[PBEsol] rhombohedral Al2PAs (R3m, no. 160), (0001) in-plane biaxial strain of -1.5%: strain normal to the (0001) plane = 0.844 %